Simulation summary

We ran r2SCAN on rhombohedral AmCm3Zr4O14 (space group R-3m) and found that its sizes of spin moments (with spin-orbit coupling, Am) is 5.21 μB, its sizes of spin moments (with spin-orbit coupling, Cm) is 6.20 μB and its net spin moment (with spin-orbit coupling) is 0.99 μB per formula unit.
We ran r2SCAN on orthorhombic La5IrGe2 (space group Pbam) and found that its mean Bader charge (La) is 1.22 e, its mean Bader charge (Ir) is -2.25 e and its mean Bader charge (Ge) is -1.92 e.
When orthorhombic La3SbO7 (space group Cmcm) is calculated with r2SCAN, the electrons per atom (filled shells, La 5d) is 1.1, the band centre from the valence band top (filled shells, La 5d) is -1.99 eV, the electrons per atom (filled shells, La 4f) is 0.2, the band centre from the valence band top (filled shells, La 4f) is -1.03 eV, the electrons per atom (filled shells, Sb 5s) is 0.7 and the band centre from the valence band top (filled shells, Sb 5s) is -7.44 eV.
When β-Cu5O2(SeO3)2Cl2 is calculated with r2SCAN+U, the largest spin moment within a sphere is 0.68 μB, the mean spin splitting in the top 1 eV of filled states is 0.022 eV, the mean spin splitting in the bottom 1 eV of empty states is 0.008 eV and the best other order less best altermagnet is 1.7 meV per magnetic atom.
We ran r2SCAN on tetragonal ZrPt12In3 (space group P4/mmm) and found that its plasma frequency is 3.47 eV, its rms Fermi velocity is 3.37 ×10⁵ m/s, its resistivity times mean free path is 15.2 ×10⁻¹⁶ Ω m², its lowest plasma frequency is 2.94 eV, its highest plasma frequency is 3.71 eV and its resistivity times mean free path along best axis is 13.4 ×10⁻¹⁶ Ω m².
We ran r2SCAN+rVV10 on C32H36Cl2N4O4Ru (space group P-1) and found that its mean Bader basin volume (N) is 11.4 Å³, its mean Bader basin volume (H) is 6.2 Å³, its mean Bader basin volume (Ru) is 13.3 Å³, its mean Bader basin volume (C) is 10.0 Å³, its mean Bader basin volume (O) is 16.8 Å³ and its mean Bader basin volume (Cl) is 30.6 Å³.
When ScCuGe (space group Pnma) is calculated with r2SCAN, the volume is 16.2 Å³ per atom.
When orthorhombic YSn2 (space group Cmcm) is calculated with r2SCAN, the shear modulus is 40.3 GPa, the Young's modulus is 99.6 GPa, the Poisson ratio is 0.23, the density is 6.85 g/cm³, the hydrostatic bulk modulus is 60.7 GPa and the universal anisotropy index is 0.53.
When tetragonal VMn6Ge (space group P4/mmm) is calculated with r2SCAN+SOC, the spin magnetisation is 0.41 T.
We ran r2SCAN+rVV10 on Ca2SnBi6 (space group C2/m) and found that its shear modulus is 16.5 GPa, its Young's modulus is 43.0 GPa, its Poisson ratio is 0.31, its density is 8.68 g/cm³, its hydrostatic bulk modulus is 35.9 GPa and its universal anisotropy index is 1.5.
We ran r2SCAN on monoclinic BaGeRuO5 (space group C2/c) and found that its nearest neighbours (Ge–O) is 1.76 Å, its nearest neighbours (Ru–O) is 1.87 Å and its nearest neighbours (Ba–O) is 2.61 Å.
We ran r2SCAN on dugganite-type Pb3Zn3V2TeO14 and found that its electrons per atom (filled shells, Pb 6s) is 1.9, its band centre from the valence band top (filled shells, Pb 6s) is -5.09 eV, its electrons per atom (filled shells, Pb 6p) is 0.9, its band centre from the valence band top (filled shells, Pb 6p) is -2.65 eV, its electrons per atom (filled shells, Zn 3d) is 9.9 and its band centre from the valence band top (filled shells, Zn 3d) is -4.03 eV.
We ran r2SCAN on HfRuGa5 (space group P4/mmm) and found that its interband ε2 (0.5 eV) is 60, its interband ε2 (0.75 eV) is 34, its interband ε2 (1 eV) is 21, its interband ε2 (1.25 eV) is 18, its interband ε2 (1.5 eV) is 15 and its interband ε2 (2 eV) is 18.
We ran r2SCAN+rVV10 on YNiTe2 (space group P2/m) and found that its states at Fermi level with spin-orbit coupling is 0.44 per eV per atom.
We ran r2SCAN on Na2HgF6 (space group Pnnm) and found that its other spins edge below the valence band top is 0.75 eV and its other spins edge above the conduction band bottom is 4.21 eV.
When monoclinic NaBa2LaS4 (space group P2/m) is calculated with HSE06, the calculated band gap is 2.43 eV.